First-principles data

Task: estimate the optB88-vdW on rev-vdW-DF2 geometries result for an ordered monolayer of the phosphonic acid C12H24F3O3P (R-PO(OH)2 → RPO3H* + ½ H2, R = 12,12,12-trifluorododecyl) on adsorbate-free Co(0001) surface (3.81 molecules per nm², 1 per cell) (remark: not checked against measurements; uncertain by about 0.2 μB).
Answer: change in slab spin moment due to the molecular overlayer (ferromagnetic state) 0.0 μB per molecule